Calculated properties

- Pt2AgSn in P4/mmm, #123: r2SCAN meta-GGA states at the Fermi level 0.31 per eV per atom
- KSm2Sb3Se8 in Pnma, #62: r2SCAN+rVV10 (remark: 4f levels left out) energy above hull 0.0 meV/atom, density 5.85 g/cm³, formation energy with spin-orbit coupling -1.141 eV/atom
- Ca2FeTaO6 in P21/m: r2SCAN+U hole mass (along b) 0.77 m_e, hole mass (at 8° from a) 5.0 m_e, hole mass (at 8° from the normal to the ab plane) 16 m_e
- Nb2O5 (niobium pentoxide) in P212121, #19: r2SCAN shifted to the HSE06 gap onset of direct absorption at 1 per μm 4.63 eV, calculated onset above band gap 0.05 eV, onset of direct absorption at 10 per μm 5.07 eV, direct absorption at 589 nm 0.00 per μm, efficiency of an ideal solar cell 0.5 μm thick by direct absorption 0.0 %
- CsThS3 in C2/m: r2SCAN+rVV10 shifted to the HSE06 gap refractive index at long wavelengths 2.17, electronic permittivity 4.72, refractive index at 589 nm 2.27, birefringence at long wavelengths 0.037, birefringence at 589 nm 0.052, onset of direct absorption at 1 per μm 3.32 eV
- AgSnSb in F-43m, #216: r2SCAN+rVV10 bulk modulus 64 GPa
- Sr6Cu(CN2)2N3 in P21/c, #14: r2SCAN meta-GGA electron mass (normal to the bc plane) 0.59 m_e, electron mass (along b) 0.99 m_e, electron mass (along c) 4.2 m_e
- NaHIBr in Cm, #8: r2SCAN+rVV10 shifted to the HSE06 gap refractive index at long wavelengths 1.87, electronic permittivity 3.50, refractive index at 589 nm 1.93, birefringence at long wavelengths 0.478, birefringence at 589 nm 0.551, Abbe number 21
- ordered NiGa0.25Al0.75 in R3, #146: r2SCAN meta-GGA interband ε2 (3 eV) 14, interband ε2 (5 eV) 10
- SrHAsO4 in P2/c, #13: r2SCAN meta-GGA field gradient Vzz (Sr) 4.02 ×10²¹ V/m², field gradient's asymmetry (Sr) 0.52, quadrupole coupling size (Sr) 29.7 MHz, highest NQR line (Sr) 4.83 MHz, field gradient Vzz (H) -0.42 ×10²¹ V/m², field gradient's asymmetry (H) 0.99
- Ta2Nb3O12 in Pbcn, #60: r2SCAN meta-GGA volume 18.2 Å³ per atom
- Y2MnPt9 in P4/mmm, #123: r2SCAN meta-GGA energy of formation -0.86 eV per atom
- Hg5Tl2Te in Cm, #8: r2SCAN meta-GGA states at Fermi level with spin-orbit coupling 0.08 per eV per atom
- Hf2GeSb3 in P-4m2: r2SCAN meta-GGA volume 22.3 Å³ per atom
- Zr3SiC2 in P63/mmc: r2SCAN meta-GGA states at the Fermi level 0.28 per eV per atom
- Chevrel-phase NdMo6S8: r2SCAN meta-GGA states at the Fermi level per eV per atom of its element (Nd 5d) 0.15, states at the Fermi level per eV per atom of its element (Mo 4d) 0.68, states at the Fermi level per eV per atom of its element (S 3p) 0.18